First-principles data

According to PET-OMAD-S+D3(BJ) (machine-learned potential), RbCuS in I4/mmm (started as I4/mmm) has an enthalpy of formation of -0.68 eV atom⁻¹.
At the optB88-vdW level, HgMg2S6Zn3 in P3m1 (remark: doubtful: it includes the strain energy of another functional's geometry) shows an enthalpy of formation of -1.04 eV atom⁻¹.
According to DFT (PBEsol), CuHfPdSn2 in I-4m2 has an enthalpy of formation of -0.15 eV atom⁻¹.
At the DFT (PBEsol) level, Au2CuZn in P4/mmm shows an enthalpy of formation of -0.14 eV atom⁻¹.
At the r2SCAN meta-GGA level, Cu5In in P-62m shows an enthalpy of formation of 0.01 eV atom⁻¹.
According to r2SCAN meta-GGA, Hf2S6Ti in C2/m (remark: doubtful: it includes the strain energy of another functional's geometry) has an enthalpy of formation of -1.71 eV atom⁻¹.
According to vdW-DF-cx, Ge2Hf2NbTa in Immm has an enthalpy of formation of -0.63 eV atom⁻¹.
According to HSE06 hybrid DFT, Hf3S2Se in Cmcm has an enthalpy of formation of -1.40 eV atom⁻¹.
According to TPSS, Ca3MgN4Rh4 in I-42m (remark: doubtful: it includes the strain energy of another functional's geometry) has an enthalpy of formation of -0.47 eV atom⁻¹.
According to r2SCAN+rVV10, CsRb2InBr4 in P2/m (remark: doubtful: it includes the strain energy of another functional's geometry) has an enthalpy of formation of -1.80 eV atom⁻¹.
According to AM05, AuCuSc2 in Fm-3m has an enthalpy of formation of -0.52 eV atom⁻¹.
At the DFT (PBEsol) level, CdPb4SSe4 in I-4m2 shows an enthalpy of formation of -0.32 eV atom⁻¹.
According to r2SCAN-L, NbRbTe3 in Cmc21 (remark: doubtful: it includes the strain energy of another functional's geometry) has an enthalpy of formation of -0.73 eV atom⁻¹.
According to AM05, Co2GeNi2Pb in P4mm (remark: doubtful: it includes the strain energy of another functional's geometry) has an enthalpy of formation of 0.25 eV atom⁻¹.
At the r2SCAN+SOC level, MgAuSb in F-43m shows an enthalpy of formation of -0.50 eV atom⁻¹.
According to optPBE-vdW, Ga6InP7 in R3m (remark: doubtful: it includes the strain energy of another functional's geometry) has an enthalpy of formation of -0.38 eV atom⁻¹.
According to r2SCAN meta-GGA, Ag2NbAsO6 in P-1 has an enthalpy of formation of -1.55 eV atom⁻¹.
According to MS2, CuPtW2 in P4/mmm (remark: doubtful: it includes the strain energy of another functional's geometry) has an enthalpy of formation of 0.10 eV atom⁻¹.
According to r2SCAN+SOC, CNTi4 in I-4m2 has an enthalpy of formation of -1.11 eV atom⁻¹.
According to PET-OMat-S (machine-learned potential), A15 IrTi3 has an enthalpy of formation of -0.61 eV atom⁻¹.
At the r2SCAN meta-GGA level, AgV3 in Cmmm shows an enthalpy of formation of 0.15 eV atom⁻¹.
According to r2SCAN meta-GGA, CdHfIn2O6 in R3 has an enthalpy of formation of -2.27 eV atom⁻¹.
At the SevenNet-l3i5 (machine-learned potential) level, Br6CdGe in R-3 shows an enthalpy of formation of -0.62 eV atom⁻¹.
According to SOGGA, CdTe5Zn4 in P3m1 has an enthalpy of formation of -0.33 eV atom⁻¹.